{"compound": "Ta3N5", "space_group": "Cmcm", "system": "Co substituting for Ta, 4c site, 6-fold coordinated by nitrogen, average site–N distance 2.08 Å", "method": "DFT (r2SCAN)", "nearest-neighbour Co–N distance, charge state +3 [Å]": 1.96, "displacement of Co from the lattice site in charge state +3 [Å]": 0.32, "nearest-neighbour Co–N distance, charge state +2 [Å]": 1.77, "displacement of Co from the lattice site in charge state +2 [Å]": 0.58, "nearest-neighbour Co–N distance, charge state -3 [Å]": 1.99, "displacement of Co from the lattice site in charge state -3 [Å]": 0.12}